Within DFT-r2SCAN, MgInSbTe (Pmn21, No. 31) is found to have a ρ of 4.65 g cm⁻³, an E_compound − E_competing phases of 52 meV atom⁻¹ and an E_coh of 2.83 eV atom⁻¹. Within DFT-r2SCAN, CsTa14Nb4W4As4 (P4/mmm, No. 123) is found to have a formation energy per atom of -0.27 eV atom⁻¹.